Within DFT-HSE06, ordered BaPbHf1.5Zr0.5O6 (P-4m2, tetragonal) is found to have an average electron effective mass of 0.37 m_e.